1. rhombohedral Sr7Zr(BO3)6 in R-3, at 300 K: r2SCAN meta-GGA cubic forces at classical thermal displacements percent of harmonic 14, four phonon percent of heat carrying phonons scattering 22, tunnelling percent of conductivity 42
2. rhombohedral Li16Nb2ON8 in R-3, at 600 K: r2SCAN meta-GGA cubic forces at classical thermal displacements percent of harmonic 22, four phonon percent of heat carrying phonons scattering 11, tunnelling percent of conductivity 42
3. rhombohedral Sr3Ca3TiS8 in R-3m, at 600 K: r2SCAN+rVV10 cubic forces at classical thermal displacements percent of harmonic 25, four phonon percent of heat carrying phonons scattering 8, tunnelling percent of conductivity 15
4. rhombohedral InSnTe in R-3m, at 300 K: r2SCAN+rVV10 cubic forces at classical thermal displacements percent of harmonic 19, four phonon percent of heat carrying phonons scattering 16, tunnelling percent of conductivity 1